Simulation summary

- Th$_3$B$_2$C$_3$ (#10), -1% [001] uniaxial strain: r2SCAN longest Th bond length in the first coordination shell 3.050 Å, mean ε$_{trans}$ 0.192 %
- Tl (thallium) (#225): PBEsol mean density of states in a window of roughly ±0.2 eV centred on E$_F$ 0.525 states/eV per atom, Fermi velocity averaged over the Fermi surface 11.86 10⁵ m/s
- NiAg$_2$GeTe$_4$ (#121): PBEsol crystallographic density D$_x$ 7.773 g/cm3, mean distance to the closest neighbouring atom 2.621 Å, unit cell dimension a 7.912 Å, unit-cell parameter c 5.852 Å, ⟨d⟩ from the Ni site to its 4 NNs 2.462 Å
- CrW$_3$B$_8$ (#156): SevenNet-l3i5 (machine-learned potential) incompressibility 323 GPa
- GaAl$_2$PAs$_2$ (#71), under 2 GPa pressure: PW91 mean density of states in a window of roughly ±0.2 eV centred on E$_F$ 0.384 states/eV per atom
- Li$_2$BrCl (#74): r2SCAN volume 18.4 Å^3/atom
- Mg (magnesium) (#225): PBEsol C$_{44}$ 25.58 GPa, Poisson's ratio from the Hill-averaged bulk and shear moduli 0.313, longitudinal wave velocity of the polycrystalline aggregate 5.719 km/s, isotropic aggregate V$_S$ 2.983 km/s, θ$_D$ from elastic constants 351.2 K; vs measured: Mg (P63/mmc): Poisson's ratio = 0.28 (polycrystal, 293 K), transverse speed of sound = 3050 m/s (mean value), Debye temperature = 330 K (average value); Mg (hcp, P63/mmc): longitudinal speed of sound = 5.78 km/s
- Er2V4Al3C3 (Cmcm): PBE volume 14.2 Å^3/atom